Computed values

Crystal, Space group, System, Method, Result
Lu2TaMnC3, Cm, (101) surface, DFT (r2SCAN), surface energy 1.88 J/m2
SrYAgTe3, Pnma, -, r²SCAN+rVV10, formation energy per atom -1.43 eV atom⁻¹